| compound | symmetry | case | functional | remark | E_form [eV] |
|---|---|---|---|---|---|
| B3 ZnO | - | V_{O} (q = 0) defect, 32-atom cell, O-rich | MACE-MPA-0+D3(BJ) (machine-learned potential) | - | 4.28 |
| Nb2Mo2Ge3Si5 | Amm2 | V_{Si} (q = 0) defect (next to 1 Ge, 3 Mo, 2 Nb and 4 Si), 36-atom cell, from the pure elements | optB88-vdW | doubtful: it includes the strain energy of another functional's geometry | 2.50 |
| ScCu2InO4 | P-3m1 | Sc_{In} (q = 0) defect, under -1% of biaxial strain in the (0001) plane, 32-atom cell, from the pure elements | vdW-DF-cx | doubtful: it includes the strain energy of another functional's geometry | -5.15 |
| TiNbRu2 | Fm-3m | Ti_{Ru} (q = 0) defect, 32-atom cell, from the pure elements | DFT (r2SCAN) | doubtful: it includes the strain energy of another functional's geometry | -0.06 |